1. polar orthorhombic (Pca21) Hf0.5Zr0.5O2 with Ce on 25% of the cation sites, stress-free, one quasi-random Hf12Zr12Ce8O64 cell, uniform polarization reversal through the tetragonal structure: r2SCAN+rVV10 VTS per cation 35.34 Å3, theoretical VBM–CBM gap (at the transition state) 2.34 eV
2. one Ag solute atom at a top-plane substitutional site of the Ru(10-15) stepped surface: rev-vdW-DF2 Δz of Ag from the topmost clean-surface atoms (positive outward) 0.34 Å, Ag off-centering distance 0.35 Å, shortest d(Ag–Ru) 2.81 Å, QTAIM charge of Ag -0.12 e, maximum relaxation distance of any host atom 0.08 Å
3. α-quartz SiO2 (space group P3221), Au-on-Si substitution, charge -1, atom: Au with 4 O at 1.94 to 1.96 Å, part of the defect: r2SCAN meta-GGA ground-state partial charge on gold from Bader analysis 1.26 e
4. Pd2Si (space group P-62m), vacancies created by randomly removing Si atoms, concentration 17% on the silicon sublattice, 5.8 per 100 sites overall: DFT (PBEsol) (remark: many defects may have changed form on relaxing; a cell changed shape, which a film might not allow) smallest nearest-neighbour separation between silicon atoms 3.05 Å, shortest Si–Pd distance 2.30 Å, smallest nearest-neighbour separation between palladium atoms 2.57 Å
5. In–N bond oxidation in In(OH)2(H2O)-NH2 (InN cluster model) by aqueous Br2, 1 M etchant, +3 explicit H2O, multi-step oxidation: PBE0-D3(BJ)/SMD//B3LYP-D4 (remark: this method missed its lab check; includes the metal's uptake of water; the metal may hold too few waters) Gibbs energy of the first intermediate relative to the separated reactants (with the bond whole and no new group other than water on the metal, 25 °C) -8.7 kJ/mol, Gibbs energy of the second intermediate relative to the separated reactants (with the bond whole and no new group other than water on the metal after the oxidant has split, 25 °C) -17.4 kJ/mol, free energy of the In–Br bond-forming transition state TS3 relative to the isolated reactants at 25 °C 2.3 kJ/mol, Gibbs energy of the third intermediate relative to the separated reactants (with the bond whole and a new group other than water on the metal after the oxidant has split, 25 °C) -40.8 kJ/mol, Gibbs free energy of the fourth transition state (In-N bond cleavage) relative to the separated reactants at 25 °C -15.3 kJ/mol, ΔG of the product complex vs. separated reactants (25 °C) -68.8 kJ/mol
6. bare (111) face of platinum, tetrakis(dimethylamido)hafnium adsorbed on a full inhibitor layer of aniline (bound by aniline → aniline*; 1.8 per nm²), less one molecule per cell,, slab cell with a surface area of 1.67 nm²: transition-state theory on r2SCAN+rVV10 (remark: not checked against measurements; with estimated vibrations) Arrhenius desorption activation energy of the intact molecule at 250 °C 2.74 eV, lg(A/s⁻¹) for desorption of the undissociated molecule, T = 250 °C 23.0, log10[k_des,mol (s⁻¹)] at 150 °C -9.8, log10[k_des,mol (s⁻¹)] at 250 °C -3.5, log10[k_des,mol (s⁻¹)] at 350 °C 0.7
7. ZnO, defect pair of a vacant O site and H in an interstitial position, charge +1, atom: Zn with 3 O at 1.91 Å, 2.3 Å from the defect: r2SCAN ΔSCF (remark: such values missed their lab check, which had only other elements; the H fills the vacancy) ΔBE(Zn 2p) vs. defect-free bulk 1.17 eV, Zn 2p BE shift due to initial-state effects, relative to the perfect lattice 1.35 eV, core-hole screening component of the zinc 2p XPS chemical shift vs. the defect-free crystal -0.18 eV
8. SiCl2* on Rh(111): RPBE//rev-vdW-DF2 (remark: the same calculation in rev-vdW-DF2 missed its lab check) energy of adsorption (negative = exothermic) -2.53 eV, energy of formation from HCl(g), SiH4(g) and H2(g) -2.61 eV
9. perovskite SrTiO3:In,Nb (1 In_Ti + 1 Nb_Ti per 4 f.u.), stress-free P1 structure, lowest-energy arrangement identified: r2SCAN+rVV10 (remark: not checked against measurements) effective number of nearest neighbors around Ti 5.6, maximum deviation of titanium from its ideal crystallographic position 0.12 Å, average bond length dav of In 2.125 Å, min. In bond length 2.119 Å, effective number of nearest neighbors around In 6, maximum deviation of indium from its ideal crystallographic position 0.03 Å
10. gas-phase dissociative electron attachment e⁻ + TaMe3 → TaMe2⁻ + CH3: B2GP-PLYP-D3(BJ)//ωB97X-D3(BJ) (remark: not checked against measurements; a ground state's spin is unsure; spin-contaminated) thermochemical threshold at 0 K 2.68 eV
11. InGaZnO4 (amorphous, quench rate = 3 K/ps), O atom (bonded to 3 In at 2.06 to 2.14 Å), pristine structure from quench run 5: r2SCAN meta-GGA (remark: such values missed their lab check; a learned potential made the glass) ¹⁷O quadrupole coupling C_Q (eQV_zz/h) 4.65 MHz, asymmetry parameter η of the electric field gradient tensor 0.59
12. the reaction SiICH3* → SiCH3* + I* on Si-terminated tetragonal WSi2(112): harmonic transition-state theory on rev-vdW-DF2 (remark: this method missed its lab check on barriers; the saddle is mainly another motion than the bond's breaking) log₁₀ of the forward rate constant kf (s⁻¹) at 200 °C 11.1, log₁₀ of the forward rate constant kf (s⁻¹) at 300 °C 11.3, log₁₀ of the forward rate constant kf (s⁻¹) at 400 °C 11.5, log10 of the reverse rate constant in s⁻¹ at 300 °C, per site at unit coverages 8.6
13. Rh self-diffusion along the coincidence interface of Rh(111) with Ti-terminated TiN(111), 16:13 lattice match, 13.9° rotation, strains of -0.4% and -0.4% in TiN: r2SCAN meta-GGA (remark: this method missed its lab check; an idealized interface) rhodium vacancy migration barrier in the [-101] direction 1.80 eV, rhodium vacancy migration barrier in the [1-21] direction 1.80 eV, activation energy for Rh self-interstitial migration along [-101] 1.42 eV, activation energy for Rh self-interstitial migration along [1-21] 1.42 eV
14. Al-terminated CsCl-type ScAl(100) with a flat, clean surface, primitive surface cell: r2SCAN meta-GGA first interlayer spacing relaxation (negative if contracted) -9.5 %
15. amorphous gallium-zinc oxide (1:5 Ga:Zn), H atom (neighbours Zn at 1.68 Å (which has 3 O), Zn at 1.83 Å (4 O); nearest O at 2.45 and 2.61 Å) at interstitial H (charge 0; as H on metal; nearest metals Zn at 1.7 Å, Zn at 1.8 Å, Zn at 3.0 Å, Zn at 3.1 Å and Zn at 3.3 Å): HSE06 on r2SCAN geometries (remark: a learned potential made the glass; this form is never the stable one in HSE06) ¹H a_iso 650 MHz, A_min(¹H) (hyperfine principal value of smallest magnitude) 648 MHz, intermediate-magnitude principal value of the ¹H hyperfine tensor 649 MHz, largest-magnitude principal value of the ¹H hyperfine tensor 651 MHz
16. hydrogen interstitial (H_i) in amorphous Ga-Zn oxide with Ga:Zn = 5:1, 174-atom supercell, sample 3, EF at the CBM, referenced to ½H2: HISS (remark: a learned potential made the glass; not checked against measurements; includes a lasting rearrangement of the glass) formation energy of a hydroxyl with two nearby trapped electrons at the most stable site in charge state -1 -0.13 eV
17. gaseous CF2=CH, name: 2,2-difluorovinyl radical: PBE0-D3(BJ)//ωB97X-D3(BJ) (remark: this method's mean absolute error is over its lab check's limit) adiabatic EA 1.74 eV
18. alpha-Al2O3, Cr-on-Al substitution, overall spin moment 2 μB when the defect charge is +1, 3 μB when it is 0: HSE06 hybrid DFT E(+/0) - E_VBM 1.49 eV, E_CBM - E(+/0) 6.62 eV
19. surface dissociation step Si2Cl6(ad) → 2 SiCl3(ad) on CoSi(100), Co/Si termination: RPBE//rev-vdW-DF2 (remark: the reactant is unbound in this method, so this means little) activation energy (Ea) relative to the adsorbed reactant state 0.46 eV
20. 4H-SiC, Co-on-Si substitution, lowest-energy configuration for each charge state: HSE06 hybrid DFT (remark: the spin is unsure; not checked against measurements) ΔV_rel (q = -1, EF = EV) 3.8 Å3, relaxation volume ΔV_rel of the -1 charge state, Fermi energy at the conduction band edge 3.4 Å3, formation energy shift per percent of tensile biaxial (001) strain, q = -1, at EF = EV -66 meV/%, lowest slope of formation energy vs. tensile strain among defect orientations, uniaxial stress along [100], charge -1, Fermi level at the valence band maximum -32 meV/%, upper limit over orientations of the formation energy vs. tensile strain slope, uniaxial stress along [100], charge -1, Fermi energy at the valence band edge -14 meV/%
21. amorphous indium gallium zinc oxide with an atomic ratio of In:Ga:Zn = 2:1:1, In atom (bonded to 5 O; 2.72 Å from the defect) at interstitial H (charge -1; as a hydroxyl; nearest metals Zn at 2.1 Å, Zn at 2.3 Å, Ga at 2.3 Å, In at 2.7 Å and In at 3.0 Å): r2SCAN meta-GGA (remark: such values missed their lab check, which had only other elements; a learned potential made the glass; it may ionize in a larger cell; metals trap two of the electrons, and in HSE06 such forms are almost never as stable as charge +1; the sign means little, as η is near 1) ¹¹⁵In nuclear quadrupole coupling constant (C_Q) 34 MHz, asymmetry parameter η of the electric field gradient tensor 0.92
22. aqueous-phase Si–O bond scission in the SiO2 cluster model SiF3-OSiH3 by HF in the presence of HCl, associative reaction path, 1 M etchant as a preformed complex, 3 added explicit waters: LC-ωPBE-D3(BJ)/SMD//B3LYP-D4 (remark: this method missed its lab check; the change with temperature is unreliable) log10 of the per-bond transition state theory rate in s⁻¹ at 80 °C with 1 M preformed etchant complex 4.7
23. subsurface interstitial O under the Al-terminated Al3Ti(110) surface, 1.4 O atoms/nm², most stable site 2.15 to 5 Å deep: rev-vdW-DF2 O vib. freq. (fixed host, min. of 3 modes) 219 cm-1, frequency ν of the second stiffest of the three localized O modes with the host held fixed 276 cm-1, highest of the three vibrational frequencies of O (host atoms fixed) 486 cm-1
24. initially bare Si0.5Ge0.5(100), with buckled dimers (p(2×2)), after adsorbing 6.5 HF per nm², A = 1.23 nm² per surface cell: HSE06//r2SCAN+rVV10 (remark: a rebuilt layer, which a real surface needn't reach; one random arrangement of the alloy; r2SCAN+rVV10 missed its lab check on level shifts) E_HOMO of the slab's top half (vs. vacuum level) -6.17 eV, conduction band minimum of the slab's upper half relative to vacuum -4.16 eV